Ba$_2$Ga$_2$O$_5$ (C2/m) | r2SCAN | frequency of the lowest Γ-point optical mode (negative values denote imaginary frequencies): 72.08 cm-1 | mean electronic dielectric constant ε$_∞$: 3.843 | long-wavelength index of refraction (isotropic average): 1.960
Mg$_3$N$_2$ (P6$_3$/mmc), (0001) in-plane biaxial strain of +2% | PBEsol | frequency of the lowest Γ-point optical mode (negative values denote imaginary frequencies): 140.0 cm-1 | mean phonon thermal conductivity κ$_{ph}$ at a temperature of 300 K: 7.801 W/(m·K) | phonon thermal conductivity κ$_{ph}$ in the plane normal to c at room temperature: 6.242 W/(m·K) | Tr(κ$_L$)/3 at room temperature with zero isotopic mass variance: 7.906 W/(m·K)